First-principles data

Task: estimate the rev-vdW-DF2 result for Co(CH$_2$CHCH$_2$) on Co/Si-terminated CoSi(100) with 8.5 preadsorbed SiCl per nm² (1.17 nm² cell) (remark: the search may have missed a lower arrangement of the layer).
Answer: minimum adsorbate–surface Co–Si distance 2.31 Å, shortest bond from adsorbate Co to surface Co 2.63 Å, minimum adsorbate–surface C–Si distance 1.94 Å, d$_{max}$(C-H) within the adsorbate 1.10 Å, d$_{max}$(Co-C) within the adsorbate 2.13 Å and maximum C–C bond distance in the adsorbate 1.49 Å

Task: estimate the rev-vdW-DF2 result for atomic Co adsorbed on Co/Si-terminated CoSi2(110).
Answer: minimum adsorbate–surface Co–Si distance 2.33 Å and shortest bond from adsorbate Co to surface Co 2.61 Å